Calculations on the (11-20) surface of hexagonal NiPt (P-6m2) (5.4 Å film) with DFT (r2SCAN) yield a near-Fermi-level density of states (DOS, window half-width ≈ 0.2 eV) of 0.892 states/eV per atom, a spin polarization near the Fermi level of -57.01 % and a maximum local spin moment of 1.065 μ_B.

With DFT (PBEsol), we obtain for a slab cut parallel to the (11-20) plane of manganese antimonide (about 8 Å thick, with Ti for the outermost Mn) a near-Fermi-level density of states (DOS, window half-width ≈ 0.2 eV) of 0.837 states/eV per atom, a spin polarization near the Fermi level of 44.00 % and a maximum local spin moment of 2.909 μ_B.

Calculations on tetragonal Cr3MnGaAl (P4mm) with DFT (LDA) yield a near-Fermi-level density of states (DOS, window half-width ≈ 0.2 eV) of 0.693 states/eV per atom.

With DFT (LDA), we obtain for the (010) surface of PdAuSn8 (C222) (17.6 Å film) (remark: doubtful) a near-Fermi-level density of states (DOS, window half-width ≈ 0.2 eV) of 0.470 states/eV per atom.

With DFT (PBEsol), we obtain for orthorhombic Cu2NiSn (Pmn21) a near-Fermi-level density of states (DOS, window half-width ≈ 0.2 eV) of 0.439 states/eV per atom.

With DFT (PBEsol), we obtain for the (010) surface of Co2AsSb (Cm) (11.0 Å film) a near-Fermi-level density of states (DOS, window half-width ≈ 0.2 eV) of 0.729 states/eV per atom.

With DFT (PBEsol), we obtain for a (111) film of CuNi3 (about 8 Å thick, with Co for the outermost Cu) a near-Fermi-level density of states (DOS, window half-width ≈ 0.2 eV) of 1.351 states/eV per atom, a spin polarization near the Fermi level of -78.03 % and a maximum local spin moment of 1.843 μ_B.

Calculations on trigonal HfWC (P3m1) with DFT (PBE) yield a near-Fermi-level density of states (DOS, window half-width ≈ 0.2 eV) of 0.326 states/eV per atom, a ⟨vF⟩ of 2.206 10⁵ m/s, a modulus of rigidity (Hill average) of 118.4 GPa, a Young's modulus E in the Hill approximation of 304.6 GPa, a C11 of 418.7 GPa and a C12 of 152.0 GPa.